Computed values

DFT (PBEsol) gives Ti2SiGe in C2/m (remark: without LO-TO splitting) a highest phonon wavenumber at q = 0 (without LO–TO splitting) of 351 cm^-1.
DFT (LDA) gives orthorhombic InAs (indium(III) arsenide) in Cmcm, orthorhombic (remark: doubtful: it includes the strain energy of another functional's geometry) a relative energy vs. the P4/mmm polymorph of -196.3 meV atom⁻¹.